Within r²SCAN + SOC, Fe<sub>3</sub>Ir<sub>4</sub>Ni [I4/mmm, tetragonal] is found to have an orbital moment per Ni atom (M ∥ c) of 0.028 Bohr magnetons and a m<sub>orb</sub>(Ni) for M ∥ [1 −1 0] of -0.001 Bohr magnetons.